First-principles data

SnHgCu2Te4 [I-42m, tetragonal], vanadium at the copper position, substituted fraction x = 1/8
functional: r²SCAN+D3(BJ)-ATM
remark: doubtful: the moment doesn't fit the electron count, so bands are partly filled on this k-mesh
calculated energy of the lowest unoccupied state relative to the highest occupied state: 0.000 eV

BiSbOS2 [P4/nmm, tetragonal], phosphorus at the sulfur position (PS) (1-fold site), with 5% phosphorus
functional: HSE06+D3(BJ)
calculated energy of the lowest unoccupied state relative to the highest occupied state: 0.000 eV